Computed values

r²SCAN predicts that SrAs in Immm has a volumetric mass density of 4.12 g cm⁻³, an energy relative to competing phases of 83 meV per atom and a cohesive energy per atom of 3.54 eV atom⁻¹.
r²SCAN gives Ag2GaO3(21-30) surface in P6_3/mcm a surface energy γ of 0.78 J/m^2.
HSE06 gives Cu3Ga3Si5P8S4 in I-4 (carriers: holes) a minimum effective mass of holes over all directions at the HSE06 level of 0.54 m_0, a maximum effective mass of holes over all directions with the HSE06 hybrid functional of 1.16 m_0, an assured DOS mass m_d* for holes from HSE06 of 1.35 m_0, a valence-band N_v*K* at the HSE06 level of 2.9, an assured N_v*K* for holes (HSE06) of 2.9 and a smallest HSE06 direct gap between the top two valence bands near the band edge of 0.02 eV.
r²SCAN predicts that beta-YAl3 in R-3m has a total magnetic moment per atom of 0.00 μB per atom.
r²SCAN predicts that Pb2Si2O7(010) surface in C2 (remark: may be polar) has a surface energy γ of 0.76 J/m^2.
r²SCAN gives AgAlCl4 in Cmmm a ΔH_f of -1.33 eV atom⁻¹.
r2SCAN+rVV10 predicts that CsZr12Si12Te7Se5I in Amm2 has an average surface energy of the equilibrium crystal shape of 0.40 J/m^2, a percentage area of the main crystallographic form in the equilibrium habit of 79 %, a Wulff shape flatness of 7.57, a Wulff shape elongation of 1.01, an equilibrium crystal shape (ECS) sphericity Ψ of 0.51 and an energy of formation for a particle 5 nanometres in size of -0.938 eV atom⁻¹.
r2SCAN+rVV10 predicts that Cs2Be7FeHf8Te8 in P1 has a ΔH_f of -0.68 eV atom⁻¹.
HSE06 gives KSnBr3 in Pnma (remark: without LO-TO splitting) a highest-frequency Γ mode without LO–TO splitting of 142 cm^-1.
r2SCAN+rVV10 gives CuMg4O5 in I4/m a total magnetic moment per atom of 0.00 μB per atom.
r2SCAN+rVV10 gives monoclinic Li2MnO3 a bulk modulus B_0 of 131 GPa.
the study of doping limits (r2SCAN, against HSE06's band edges) gives KInSe2 in I4/mcm an n-type doping limit (E_CBM − E_F) of 0.37 eV.